Calculated properties

formula, symmetry, system, functional, result
Cu2SiSe2Te, Imm2, on the lattice of Cu2GeSe2Te, HSE06, calculated smallest direct gap 1.036 eV
RbIF, "I4/mmm, No. 139", -, HSE06, calculated smallest direct gap 2.748 eV
Bi2In2S5O, P1, -, PBEsol, calculated smallest direct gap 1.639 eV
Ca4As2ClI, "R-3m, No. 166", -, LDA, calculated smallest direct gap 1.510 eV
Tl2HgSiSe4, "I-42m, No. 121", -1.5% biaxial strain parallel to (100), HSE06, "calculated smallest direct gap 1.417 eV; energy relative to the unstrained cell 2.291 meV/atom; mean in-plane stress, positive in tension -0.882 GPa"
ordered Sc0.6Al0.4N, "R-3m, No. 166", +1% biaxial strain parallel to (0001), HSE06, "calculated smallest direct gap 2.811 eV; energy relative to the unstrained cell 3.570 meV/atom; mean in-plane stress, positive in tension 5.595 GPa"
RbIn4I5, "I4/m, No. 87", "+2.25% equibiaxial strain in (001), other strain components zero", HSE06, "calculated smallest direct gap 2.565 eV; energy relative to the unstrained cell 4.290 meV/atom; mean in-plane stress, positive in tension 0.614 GPa"
Li2BeSiTe4, "I-4, No. 82", -, HISS, calculated smallest direct gap 2.879 eV; hole mass (harmonic mean over directions) 0.368 m_e; shear modulus (Hill average) 17.52 GPa; Young's modulus (Hill average) 45.04 GPa; elastic constant C11 53.61 GPa; elastic constant C12 19.96 GPa